| compound | functional | remark | bond dissociation energy at 0 K [eV] |
|---|---|---|---|
| the gas-phase dissociation BMeF → BMe + F | PBE0-D3(BJ)//ωB97X-D3(BJ) | not checked against measurements | 6.15 |
| gas-phase dissociation TeH(NHMe) → Te(NHMe) + H | CCSD(T)//ωB97X-D3(BJ) | not checked against measurements | 2.59 |
| reaction Ge(OH)₃(g) → Ge(OH)₂(g) + OH(g) | PBE0-D3(BJ)//ωB97X-D3(BJ) | not checked against measurements | 2.08 |
| dissociation of WH₂F₄ into WH₂F₃ and F in the gas phase | B2GP-PLYP-D3(BJ)//ωB97X-D3(BJ) | not checked against measurements | 4.86 |